{"formula": "clean NiAl(110) surface", "case": "surface Ni atom (bonded to 6 Al and 4 Ni, and to Ga of the adsorbate; 0.2 Å below the adsorbate-free surface's top heavy atom; one of 2 alike) beside reacted GaEt3 (split into C4H10Ga (on Al and Ni) and C2H5 (on Al and Ni)), areal coverage of 1.08 per square nanometer", "xc": "PBEsol ΔSCF on r2SCAN+rVV10 geometries", "remark": "its lab check passed, but had no case like this; other products may be lower", "nickel 2p3/2 electron binding energy below the Fermi level after calibration against a single experimental peak [eV]": 852.78, "ΔBE(Ni 2p3/2) vs. the substrate peak [eV]": -0.09}
{"formula": "clean NiSi(010) slab (Miller indices referred to the Pnma cell with b shortest)", "case": "surface Ni atom (bonded to 4 Si, and to Cl of the adsorbate; 0.1 Å above the adsorbate-free surface's top heavy atom; one of 2 alike) beside intact adsorbed MoCl5, areal coverage of 0.89 per square nanometer", "xc": "PBEsol ΔSCF on r2SCAN+rVV10 geometries", "remark": "its lab check passed, but had no case like this; the thin slab distorts; the surface is metastable, as it has a lower form; partly dissociated, with a bond stretched by over 18%; its calibration, in a metal, may not carry over; at best metastable, as a reacted form is lower", "nickel 2p3/2 electron binding energy below the Fermi level after calibration against a single experimental peak [eV]": 852.81}